formula & symmetry & method & result \\
\hline
tetragonal Mg$_{2}$AuAlSe$_{4}$ & I$\bar{4}$2m & r2SCAN+rVV10 & nearest neighbours (Al–Se) 2.39 Å; nearest neighbours (Mg–Se) 2.56 Å; nearest neighbours (Au–Se) 2.63 Å \\
cubic AgAuTe & F$\bar{4}$3m & r²SCAN & nearest neighbours (Ag–Au) 2.85 Å; nearest neighbours (Au–Te) 2.85 Å \\
cubic CsMg$_{4}$Mn$_{6}$O$_{15}$ & Im$\bar{3}$m & r2SCAN+U & nearest neighbours (Mn–O) 1.92 Å; nearest neighbours (Mg–O) 2.09 Å; nearest neighbours (Cs–O) 3.18 Å \\
triclinic Ni$_{2}$CoTi$_{3}$(PO$_{4}$)$_{6}$ & P1 & r2SCAN+U & nearest neighbours (P–O) 1.48 Å; nearest neighbours (Ti–O) 1.86 Å; nearest neighbours (Co–O) 1.98 Å; nearest neighbours (Ni–O) 2.08 Å \\
tetragonal Li$_{10}$Zn$_{4}$O$_{9}$ & P4$_{2}$/nmc & r²SCAN & nearest neighbours (Li–O) 1.88 Å; nearest neighbours (Zn–O) 1.97 Å \\
monoclinic Y$_{2}$HfTaN$_{4}$ & P2/m & r²SCAN & nearest neighbours (Ta–N) 2.22 Å; nearest neighbours (Hf–N) 2.25 Å; nearest neighbours (Y–N) 2.40 Å \\
monoclinic Ca$_{8}$IrIn$_{2}$ & C2/m & r²SCAN & nearest neighbours (Ca–Ir) 2.89 Å; nearest neighbours (Ca–In) 3.23 Å \\
triclinic CeP$_{5}$O$_{14}$ & - & r2SCAN+U & nearest neighbours (P–O) 1.46 Å; nearest neighbours (Ce–O) 2.40 Å \\
Sr2IrIn8 & P4/mmm & r²SCAN & nearest neighbours (Ir–In) 2.79 Å; nearest neighbours (In–In) 2.93 Å; nearest neighbours (Sr–In) 3.33 Å \\
K2NiBr2Cl2 & Fmmm & r2SCAN+U+rVV10 & nearest neighbours (Ni–Cl) 2.31 Å; nearest neighbours (Ni–Br) 2.46 Å; nearest neighbours (K–Cl) 3.15 Å \\
SrPtAu2In & Imm2 & r²SCAN & nearest neighbours (Pt–Au) 2.65 Å; nearest neighbours (Pt–In) 2.75 Å; nearest neighbours (Sr–Pt) 3.24 Å \\
tetragonal VPt$_{3}$Zn$_{2}$ & P4/mmm & r²SCAN & nearest neighbours (Pt–Zn) 2.65 Å; nearest neighbours (V–Pt) 2.70 Å \\